Simulation summary

1. wurtzite GaN, oxygen–hydrogen complex (O(N)–H(i)), net spin 1 μB at charge +1 and 0 μB at charge 0, in a metastable form at charge +1: HSE06 (remark: one charge is never the lowest (negative U); the pair isn't bound at some charges) total mass-weighted distortion ΔQ (+1/0) 2.17 amu^½ Å, largest single-atom relaxation between charge states +1 and 0 0.36 Å
2. monoclinic HfO2 (space group P21/c), Zr on Hf's site next to Zr on Hf's site, net spin 0 μB at charge 0 and 1 μB at charge -1: r2SCAN (remark: one charge would lose its carrier to a band) total mass-weighted distortion ΔQ (0/-1) 1.72 amu^½ Å, largest single-atom relaxation between charge states 0 and -1 0.16 Å
3. α-Al2O3 (space group R-3c), C on Al's site, net spin 0 μB at charge -1 and 1 μB at charge -2, in a metastable form at charge -1: DD-r2SCAN (remark: it has rearranged away from the named sites; one charge is never the lowest (negative U)) total mass-weighted distortion ΔQ (-1/-2) 6.32 amu^½ Å, largest single-atom relaxation between charge states -1 and -2 0.98 Å
4. 4H-SiC (space group P63mc), Ge on Si's site next to interstitial H, on the quasi-cubic site of Si, net spin 0 μB at charge +1 and 1 μB at charge 0, in a metastable form at charge +1: HISS (remark: one charge is never the lowest (negative U)) total mass-weighted distortion ΔQ (+1/0) 1.71 amu^½ Å, largest single-atom relaxation between charge states +1 and 0 1.22 Å
5. zinc-blende GaAs (space group F-43m), silicon–vacancy complex (SiAs–VAs), net spin 0 μB at charge +2 and 1 μB at charge +1: HISS (remark: one charge is never the lowest (negative U)) total mass-weighted distortion ΔQ (+2/+1) 5.22 amu^½ Å, largest single-atom relaxation between charge states +2 and +1 0.55 Å
6. cubic diamond (C), vacancy–vacancy complex (VC–VC), net spin 1 μB at charge +1 and 2 μB at charge 0: DD-r2SCAN (remark: the spin is unsure) total mass-weighted distortion ΔQ (+1/0) 0.37 amu^½ Å, largest single-atom relaxation between charge states +1 and 0 0.04 Å
7. α-quartz SiO2 (space group P3221), aluminum–fluorine complex (Al(Si)–F(i)), net spin 1 μB at charge +1 and 0 μB at charge 0: HISS (remark: the same atoms are lower as another defect) total mass-weighted distortion ΔQ (+1/0) 2.22 amu^½ Å, largest single-atom relaxation between charge states +1 and 0 0.17 Å
8. Si-I, tin–fluorine complex (Sn(Si)–F(i)), net spin 1 μB at charge 0 and 0 μB at charge -1, in a metastable form at charge 0: HISS (remark: one charge is never the lowest (negative U)) total mass-weighted distortion ΔQ (0/-1) 1.73 amu^½ Å, largest single-atom relaxation between charge states 0 and -1 0.13 Å